{"formula": "first intermediate in the aqueous cleavage of the Si-O bond of SiF3-OB(OH)2 (a cluster model of borosilicate glass) by H3PO4", "case": "3 further explicit waters, etchant at 1 mol/L, associative path; at this point: adduct", "xc": "ωB97M-V/SMD//B3LYP-D4", "Si-O Wiberg bond order (bond to the leaving group)": 0.66, "intrinsic atomic orbital charge on the central Si [e]": 2.04, "intrinsic atomic orbital charge on the leaving O [e]": -0.87}
{"formula": "second transition state in the aqueous cleavage of the Si-O bond of Si(OH)2-O in the ring Si(OH)2O(SiH2O)2 (a cluster model of strained SiO2) by F⁻", "case": "3 further explicit waters, etchant at 1 mol/L, associative path; at this point: Si-O breaks", "xc": "ωB97M-V/SMD//B3LYP-D4", "Si-O Wiberg bond order (bond to the leaving group)": 0.24, "intrinsic atomic orbital charge on the central Si [e]": 1.93, "intrinsic atomic orbital charge on the leaving O [e]": -1.04}